{"compound": "Cd at the Σ5 symmetric tilt grain boundary on the (210) plane with [001] tilt axis in fcc Al", "system": "substitutional at the most compressed Al site, one solute per 0.89 nm²", "method": "r2SCAN", "remark": "this method missed its lab check", "segregation energy relative to a substitutional site in bulk Al (negative = favorable segregation) [eV]": 0.02}